{"formula": "α-vanadium(V) oxide", "case": "Sc_V, 1 in 8", "xc": "GGA-PBEsol", "remark": "doubtful: it relaxed to a cell whose proportions differ from the given one's by over 8%", "ΔE_sub [eV]": 1.64}
{"formula": "Al₂CuRu₃ (101̄0)", "sg": "P3̄m1", "case": "10.9 Å film", "xc": "rev-vdW-DF2", "density of states N(E) averaged over approximately E_F ± 0.2 eV [states/eV per atom]": 0.835}
{"formula": "BiLa₃Sn₄", "sg": "I4/mcm", "case": "Sb_Bi, 1 in 4", "xc": "HSE", "density of states N(E) averaged over approximately E_F ± 0.4 eV [states/eV per atom]": 0.458}
{"formula": "Cr₂Mo₃N₈W₃", "sg": "P3m1", "case": "Sb_Mo (site 3 of 3), 16.7% Sb", "xc": "GGA-PBEsol", "density of states N(E) averaged over approximately E_F ± 0.4 eV [states/eV per atom]": 0.470}
{"formula": "CoNi₂Zn (112̄0)", "sg": "R3̄m", "case": "7.5 Å film", "xc": "r²SCAN", "net magnetization [μ_B/atom]": 0.78}
{"formula": "NV₂Zn", "sg": "P6₃/mmc", "case": "Vac_V (q = 0), 32-atom cell", "xc": "HISS", "density of states N(E) averaged over approximately E_F ± 0.4 eV [states/eV per atom]": 0.401}
{"formula": "Sc2HfPt9", "sg": "P4/mmm", "case": "neutral Sc vacancy, 24-atom cell, from the pure elements", "xc": "r2SCAN-L", "remark": "doubtful: it includes the strain energy of another functional's geometry", "E_form [eV]": 4.97}
{"formula": "SiO2", "sg": "P1", "xc": "r²SCAN", "conduction-band effective mass [mₑ]": 0.58, "measured": "SiO2 (amorphous): electron mass = 0.5 m_e (film, tunnelling effective mass, thermally grown thin oxide, Fowler-Nordheim tunnelling)"}